Computed values

compound, symmetry, system, method, DOS within ~0.2 eV of E_F [states/eV per atom], strain energy [meV per atom], average in-plane stress (tensile positive) [GPa]
FeB-type TiSi, Pnma, "+1.6% biaxial strain in the (100) plane, other dimensions held", SCAN, 0.287, 8.171, 5.978